At the DFT-r2SCAN level, diffusion of interstitial Cl in trigonal ditantalum carbide (P-3m1, no. 164) (in its stable configuration Cl displaces C and occupies its site, at the highest-energy transition state for 3D diffusion, Cl coordinated by 6 Ta and 1 C, host C off its regular sites) shows a shortest chlorine-tantalum distance of 2.25 Å, a shortest chlorine-carbon distance of 2.83 Å, a separation between Cl and the nearest non-vacant Ta site of the ideal lattice of 2.03 Å and a d(Cl–nearest vacant C site) of 2.2 Å.